Hf0.75Zr0.25O2 with the monoclinic P21/c structure, Ba acceptors on 3.12% of the cation sublattice, O-site vacancies (1.56%) providing charge compensation, unstressed, disorder represented by a single Hf23Zr8BaO63 quasirandom cell by LDA (remark: not checked against measurements) => energy difference from the polar Pca2_1 phase, E − E(Pca2_1) -30.0 meV per formula unit
tetragonal (P42/nmc) HfO2 with Sr on 6.25% of the cation sites and Mo on 6.25% of the cation sites, stress-free, one quasi-random Hf28Sr2Mo2O64 cell by PBEsol (remark: the same calculation in r2SCAN+rVV10 missed its lab check; the tetragonal cell is distorted, and is tetragonal only on average) => energy difference from the polar Pca2_1 phase, E − E(Pca2_1) -5.8 meV per formula unit
antipolar Pbca phase of Hf0.5Zr0.5O2 with Sr and Ta substituted on 3.12% and 6.25% of the cation sites, respectively, unstressed, disorder represented by a single Zr15Hf14Ta2SrO64 quasirandom cell by r2SCAN (remark: not checked against measurements) => energy difference from the polar Pca2_1 phase, E − E(Pca2_1) -13.8 meV per formula unit
Hf0.25Zr0.75O2 with the monoclinic P21/c structure, Y acceptors on 6.25% of the cation sublattice, O-site vacancies (1.56%) providing charge compensation, unstressed, disorder represented by a single Zr23Hf7Y2O63 quasirandom cell by HSE06 on r2SCAN+rVV10 geometries (remark: not checked against measurements) => energy difference from the polar Pca2_1 phase, E − E(Pca2_1) -59.5 meV per formula unit
ZrO2:Sc,W (12.5 and 6.25 cat%, respectively) in the monoclinic P21/c phase, unstressed, disorder represented by a single Zr26Sc4W2O64 quasirandom cell by r2SCAN+rVV10 (remark: not checked against measurements) => energy difference from the polar Pca2_1 phase, E − E(Pca2_1) -42.7 meV per formula unit
Y/Mo co-doped orthorhombic Pbcn HfO2 with 12.5% Y and 6.25% Mo on the cation sites, unstressed, disorder represented by a single Hf26Y4Mo2O64 quasirandom cell by HSE06 on r2SCAN+rVV10 geometries (remark: not checked against measurements) => energy difference from the polar Pca2_1 phase, E − E(Pca2_1) -4.8 meV per formula unit
lanthanum- and chlorine-doped Hf0.5Zr0.5O2 in the nonpolar Pbcn o-phase (6.25% of cation sites and 3.12% of anion sites, respectively), unstressed, disorder represented by a single Hf15Zr15La2O62Cl2 quasirandom cell by r2SCAN+rVV10 (remark: not checked against measurements) => energy difference from the polar Pca2_1 phase, E − E(Pca2_1) 40.6 meV per formula unit
scandium and vanadium co-doped tetragonal-phase HfO2 (P42/nmc), at 6.25% and 6.25% of cation sites, respectively, unstressed, disorder represented by a single Hf28Sc2V2O64 quasirandom cell by LDA (remark: the same calculation in r2SCAN+rVV10 missed its lab check; the tetragonal cell is distorted, and is tetragonal only on average) => energy difference from the polar Pca2_1 phase, E − E(Pca2_1) 9.5 meV per formula unit